| Crystal | Space group | Functional | Orbital-resolved DOS at EF for Sc 3d (eV⁻¹ per Sc atom) | Orbital-resolved DOS at EF for Ru 4d (eV⁻¹ per Ru atom) | Orbital-resolved DOS at EF for Al 3p (eV⁻¹ per Al atom) |
|---|---|---|---|---|---|
| AlRu4Sc5 | P4/mmm, tetragonal | r2SCAN meta-GGA | 0.45 | 0.41 | 0.39 |